Crystal; Space group; System; Theory; Result
AlBP2; #156; -; MS2; theoretical bandgap 0.92 eV
In2PAs; P-4m2; -2% biaxial strain in the (100) plane; GFN1-xTB (tight binding); lowest zone-centre optic mode frequency (negative when imaginary) 19.76 cm^-1